Calculated properties

Within transition-state theory on RPBE with r2SCAN+rVV10's prefactor, a single Ta adatom on Ru(0001) under 1.5% of biaxial compression (remark: not checked against measurements) is found to have a hopping rate per path in the easiest direction at 25 °C of 7500 s⁻¹, a hopping rate per path in the easiest direction at 100 °C of 370000 s⁻¹, a hopping rate per path in the easiest direction at 250 °C of 3.2e+07 s⁻¹ and a hopping rate per path in the easiest direction at 400 °C of 3.8e+08 s⁻¹. Within transition-state theory on r2SCAN+rVV10, a single Co adatom on Zr-substituted Al(111) (Zr in 1/4 of the top layer) (remark: not checked against measurements; the adatom is metastable, as it's lower once it enters or rearranges the surface; functionals disagree on its spin; the added element's arrangement is assumed) is found to have a hopping rate per path in the easiest direction at 25 °C of 7e+07 s⁻¹, a hopping rate per path in the easiest direction at 100 °C of 6.8e+08 s⁻¹, a hopping rate per path in the easiest direction at 250 °C of 9.1e+09 s⁻¹ and a hopping rate per path in the easiest direction at 400 °C of 3.8e+10 s⁻¹. a single Ge adatom on bare TiN(111), ending in Ti was studied in transition-state theory on rev-vdW-DF2 (remark: the same calculation in r2SCAN+rVV10 missed its lab check on barriers; the program warned about an electronic state), where its hopping rate per path in the easiest direction at 25 °C equals 1.8e+08 s⁻¹, its hopping rate per path in the easiest direction at 100 °C equals 1.3e+09 s⁻¹, its hopping rate per path in the easiest direction at 250 °C equals 1.1e+10 s⁻¹ and its hopping rate per path in the easiest direction at 400 °C equals 3.8e+10 s⁻¹. Within transition-state theory on PBEsol with r2SCAN+rVV10's prefactor, a single Y adatom on the Cu(100) surface (remark: the same calculation in r2SCAN+rVV10 missed its lab check on barriers) is found to have a hopping rate per path in the easiest direction at 25 °C of 1.7e+07 s⁻¹, a hopping rate per path in the easiest direction at 100 °C of 1.7e+08 s⁻¹, a hopping rate per path in the easiest direction at 250 °C of 2.5e+09 s⁻¹ and a hopping rate per path in the easiest direction at 400 °C of 1.1e+10 s⁻¹. Within transition-state theory on RPBE with r2SCAN+rVV10's prefactor, an isolated Cu adatom on Pt(111) covered with 0.25 ML of N (remark: not checked against measurements; the added element's arrangement is assumed) is found to have a hopping rate per path in the easiest direction at 25 °C of 1.9e+09 s⁻¹, a hopping rate per path in the easiest direction at 100 °C of 8.2e+09 s⁻¹, a hopping rate per path in the easiest direction at 250 °C of 4.4e+10 s⁻¹ and a hopping rate per path in the easiest direction at 400 °C of 1.1e+11 s⁻¹.